First-principles data

smithsonite (ZnCO3) [R-3c], at 300 K by DFT-r2SCAN -> Λ_median of heat-carrying phonons 14 nm, median group speed of heat-conducting phonon modes 3.2 km s⁻¹, median relaxation time of heat-carrying phonons 3.8 ps
Ba3ZnTiWO9 [P63mc, hexagonal], T/K = 600 by DFT-r2SCAN -> Λ_median of heat-carrying phonons 5.8 nm, median group speed of heat-conducting phonon modes 2.3 km s⁻¹, median relaxation time of heat-carrying phonons 2.7 ps
SrCaCoN2 [C2/m, monoclinic], T/K = 300 by DFT-r2SCAN -> Λ_median of heat-carrying phonons 33 nm, median group speed of heat-conducting phonon modes 2.8 km s⁻¹, median relaxation time of heat-carrying phonons 9.5 ps
SrNi2(AsO4)2 [R-3], at 300 K by r2SCAN+U -> Λ_median of heat-carrying phonons 2.1 nm, median group speed of heat-conducting phonon modes 2.2 km s⁻¹, median relaxation time of heat-carrying phonons 1.2 ps
Sr3SbBO3 [P63/mmc, hexagonal], T/K = 600 by DFT-r2SCAN -> Λ_median of heat-carrying phonons 12 nm, median group speed of heat-conducting phonon modes 2.5 km s⁻¹, median relaxation time of heat-carrying phonons 4.7 ps
CaFeO2Cl [C2/m], at 600 K by r2SCAN+U -> Λ_median of heat-carrying phonons 8.9 nm, median group speed of heat-conducting phonon modes 2.9 km s⁻¹, median relaxation time of heat-carrying phonons 2.8 ps
LuCuO3 [Pnma], at 600 K by DFT-r2SCAN -> Λ_median of heat-carrying phonons 13 nm, median group speed of heat-conducting phonon modes 2.6 km s⁻¹, median relaxation time of heat-carrying phonons 4.9 ps
Be2Sn2AsP3 [C2, monoclinic], T/K = 600 by DFT-r2SCAN -> Λ_median of heat-carrying phonons 160 nm, median group speed of heat-conducting phonon modes 2.8 km s⁻¹, median relaxation time of heat-carrying phonons 52 ps
Ca6ZrSe8 [Fm-3m, cubic], T/K = 300 by r2SCAN+rVV10 -> Λ_median of heat-carrying phonons 24 nm, median group speed of heat-conducting phonon modes 2.2 km s⁻¹, median relaxation time of heat-carrying phonons 11 ps
Zn2GeSiN4 [P21, monoclinic], T/K = 300 by DFT-r2SCAN -> Λ_median of heat-carrying phonons 540 nm, median group speed of heat-conducting phonon modes 4.2 km s⁻¹, median relaxation time of heat-carrying phonons 98 ps
beta-Sr2SiO4 [P21/c], at 300 K by DFT-r2SCAN -> Λ_median of heat-carrying phonons 15 nm, median group speed of heat-conducting phonon modes 2.8 km s⁻¹, median relaxation time of heat-carrying phonons 4.9 ps
Sr6CdZr(BO3)6 [R-3], at 300 K by DFT-r2SCAN -> Λ_median of heat-carrying phonons 16 nm, median group speed of heat-conducting phonon modes 2.8 km s⁻¹, median relaxation time of heat-carrying phonons 3.9 ps
CaFe3O5 [Cmcm], at 300 K by r2SCAN+U -> Λ_median of heat-carrying phonons 21 nm, median group speed of heat-conducting phonon modes 3.5 km s⁻¹, median relaxation time of heat-carrying phonons 5.3 ps
CsRb3Mg2Pb2 [Pm, monoclinic], T/K = 300 by DFT-r2SCAN -> Λ_median of heat-carrying phonons 8.9 nm, median group speed of heat-conducting phonon modes 1.3 km s⁻¹, median relaxation time of heat-carrying phonons 7.0 ps
Sc2S3 [Fddd, orthorhombic], T/K = 300 by DFT-r2SCAN -> Λ_median of heat-carrying phonons 57 nm, median group speed of heat-conducting phonon modes 3.3 km s⁻¹, median relaxation time of heat-carrying phonons 13 ps
LiGe2N3 [Cmc21], at 300 K by DFT-r2SCAN -> Λ_median of heat-carrying phonons 210 nm, median group speed of heat-conducting phonon modes 3.9 km s⁻¹, median relaxation time of heat-carrying phonons 48 ps
ZnIn2VO6 [P1, triclinic], T/K = 300 by r2SCAN+U -> Λ_median of heat-carrying phonons 54 nm, median group speed of heat-conducting phonon modes 3.0 km s⁻¹, median relaxation time of heat-carrying phonons 15 ps
AlSiO3 [P-31m, trigonal], T/K = 600 by DFT-r2SCAN -> Λ_median of heat-carrying phonons 42 nm, median group speed of heat-conducting phonon modes 5.8 km s⁻¹, median relaxation time of heat-carrying phonons 6.7 ps
IrAsS4 [C2/m], at 600 K by r2SCAN+rVV10 -> Λ_median of heat-carrying phonons 34 nm, median group speed of heat-conducting phonon modes 3.3 km s⁻¹, median relaxation time of heat-carrying phonons 9.2 ps
Mg6HfS8 [Fm-3m, cubic], T/K = 600 by DFT-r2SCAN -> Λ_median of heat-carrying phonons 4.9 nm, median group speed of heat-conducting phonon modes 2.7 km s⁻¹, median relaxation time of heat-carrying phonons 2.6 ps
La2NTeF [I-4m2, tetragonal], T/K = 300 by DFT-r2SCAN -> Λ_median of heat-carrying phonons 17 nm, median group speed of heat-conducting phonon modes 2.2 km s⁻¹, median relaxation time of heat-carrying phonons 8.0 ps
AgInGeS4 [I-4, tetragonal], T/K = 600 by r2SCAN+rVV10 -> Λ_median of heat-carrying phonons 18 nm, median group speed of heat-conducting phonon modes 1.7 km s⁻¹, median relaxation time of heat-carrying phonons 9.6 ps
CuMnHfS4 [Imma, orthorhombic], T/K = 600 by DFT-r2SCAN -> Λ_median of heat-carrying phonons 38 nm, median group speed of heat-conducting phonon modes 2.5 km s⁻¹, median relaxation time of heat-carrying phonons 12 ps
Ba2CaAl2As4 [C2/m, monoclinic], T/K = 600 by r2SCAN+rVV10 -> Λ_median of heat-carrying phonons 11 nm, median group speed of heat-conducting phonon modes 2.1 km s⁻¹, median relaxation time of heat-carrying phonons 5.3 ps
AgCu2SbSe4 [I-42m, tetragonal], T/K = 300 by DFT-r2SCAN -> Λ_median of heat-carrying phonons 30 nm, median group speed of heat-conducting phonon modes 1.6 km s⁻¹, median relaxation time of heat-carrying phonons 18 ps
InGeSe [R-3m, rhombohedral], T/K = 300 by r2SCAN+rVV10 -> Λ_median of heat-carrying phonons 94 nm, median group speed of heat-conducting phonon modes 1.8 km s⁻¹, median relaxation time of heat-carrying phonons 55 ps
CaCuMnTe3 [P21/m, monoclinic], T/K = 300 by r2SCAN+rVV10 -> Λ_median of heat-carrying phonons 13 nm, median group speed of heat-conducting phonon modes 1.6 km s⁻¹, median relaxation time of heat-carrying phonons 7.9 ps
Cu3TaTe3S [R3m, rhombohedral], T/K = 600 by r2SCAN+rVV10 -> Λ_median of heat-carrying phonons 42 nm, median group speed of heat-conducting phonon modes 1.8 km s⁻¹, median relaxation time of heat-carrying phonons 19 ps
βI-Li2CoSiO4, T/K = 300 by r2SCAN+U -> Λ_median of heat-carrying phonons 79 nm, median group speed of heat-conducting phonon modes 3.5 km s⁻¹, median relaxation time of heat-carrying phonons 20 ps
In2AlCrO6 [R3, rhombohedral], T/K = 300 by r2SCAN+U -> Λ_median of heat-carrying phonons 120 nm, median group speed of heat-conducting phonon modes 3.7 km s⁻¹, median relaxation time of heat-carrying phonons 27 ps
Zr5Te6 [P-3m1], at 600 K by r2SCAN+rVV10 -> Λ_median of heat-carrying phonons 8.1 nm, median group speed of heat-conducting phonon modes 2.1 km s⁻¹, median relaxation time of heat-carrying phonons 3.2 ps
MgCoCr4O8 [I-4m2, tetragonal], T/K = 300 by r2SCAN+U -> Λ_median of heat-carrying phonons 230 nm, median group speed of heat-conducting phonon modes 4.2 km s⁻¹, median relaxation time of heat-carrying phonons 47 ps